ordered Ga₀.₇₅Al₀.₂₅P₀.₅As₀.₅ (#8), ε_[001] = -0.75%, uniaxial / GFN1-xTB (tight binding) / volume 22.6 Å³ per atom